We ran r²SCAN on Ca2ZnAl7 (space group P4mm, #99) and found that its Zn 3d electron count per atom (filled states) is 9.9, its centroid of the occupied Zn 3d PDOS (EF = 0) is -7.96 eV, its Al 3p electron count per atom (filled states) is 2.5 and its centroid of the occupied Al 3p PDOS (EF = 0) is -3.37 eV. We ran r²SCAN on Ca2C2I (space group P-1, #2) and found that its spectral extent of optical hyperbolicity is 0.59 eV and its avg. Im ε_inter for λ from 800 to 2500 nm is 5.4. We ran r²SCAN+rVV10 on C12H12Ag2N8Zn (space group P-421c, #114) and found that its average QTAIM atomic volume of Ag is 24.9 Å³, its average QTAIM atomic volume of Zn is 12.0 Å³, its average QTAIM atomic volume of C is 10.6 Å³, its average QTAIM atomic volume of N is 13.8 Å³ and its average QTAIM atomic volume of H is 6.5 Å³. We ran r²SCAN+U on rutile molybdenum dioxide and found that its shear elastic modulus is 99.5 GPa, its Young's modulus E is 263 GPa, its Poisson's coefficient ν is 0.32, its theoretical density is 6.13 g cm⁻³, its bulk modulus of elasticity is 242 GPa and its universal anisotropy index (5G_V/GR + KV/KR − 6) is 2.1. Experimentally, MoO2 (P21/c) has a density of 6470 kg/m³, or 6.47 g/cm³ (298 K). We ran r²SCAN on Pd6Cu3Ag2 (space group R-3m, #166) and found that its mean atoms-in-molecules (AIM) charge on Pd is -0.15 e, its mean atoms-in-molecules (AIM) charge on Cu is 0.23 e and its mean atoms-in-molecules (AIM) charge on Ag is 0.11 e. When RbNp2F11 (space group Ibam) is calculated with HSE, the theoretical minimum direct energy gap is 3.66 eV. When Pd2Au3Bi2 (space group P-1, #2) is calculated with r²SCAN, the unscreened intraband plasma energy is 4.97 eV, the smallest eigenvalue of the unscreened plasma frequency tensor is 4.23 eV, the energy of the lowest plasmon mode is 11.20 eV, the localized surface plasmon resonance quality factor −ε1/ε2 at 633 nm is 0.23, the solar absorptivity of the opaque material is 36 % and the light transmittance τv of a 10 nm layer is 21 %. When YbH2P2O7 (space group C2/c, #15) is calculated with r²SCAN, the volume is 12 Å3/atom.